Calculated properties

* tetragonal ordered Sr0.75Ca0.25S in No. 123: PBEsol C13 19.44 GPa, C33 126.5 GPa, C44 27.51 GPa, Poisson's ratio from the Hill-averaged bulk and shear moduli 0.232, polycrystalline longitudinal elastic wave velocity vl 5.422 km/s, aggregate shear-wave velocity VS 3.205 km/s
* hexagonal ZnPtBa in No. 187: BLYP C13 33.72 GPa, C33 72.30 GPa, C44 23.08 GPa, Poisson's ratio from the Hill-averaged bulk and shear moduli 0.319, polycrystalline longitudinal elastic wave velocity vl 3.251 km/s, aggregate shear-wave velocity VS 1.675 km/s
* tetragonal Zn2AgTa in No. 99: PBEsol C13 111.1 GPa, C33 164.4 GPa, C44 92.62 GPa, polarization-averaged intraband plasma energy 5.409 eV, intraband plasma energy for polarisation parallel to the basal plane 5.883 eV, ωp ∥ c 4.306 eV
* hexagonal VZrP in No. 189: PBEsol C13 120.5 GPa, C33 288.1 GPa, C44 141.3 GPa, highest spin moment of any atom 0.834 μB, Poisson's ratio from the Hill-averaged bulk and shear moduli 0.245, polycrystalline longitudinal elastic wave velocity vl 7.176 km/s